First-principles data

compound; space group; system; theory; remark; site energy at 0.3 Å from the fault center toward the cation face (hexagonal stacking) [eV]; segregation energy E_seg (negative if favourable) in locally hexagonal stacking, 2.2 Å from the fault centre on the anion-face side [eV]; E_site at d = 2.8 Å from the fault center (cation-face side, cubic layer) [eV]
SiC; F4̄3m; P substituting for Si at an intrinsic stacking fault (ISF) on (111), charge q = +1, vs. the same site in the bulk on the polar fault's lower-energy side; PBEsol on rescaled r2SCAN geometries (VASP); "not checked against measurements; uncertain by about 0.01 eV from the potential step across the fault"; 0.161; 0.261; 0.024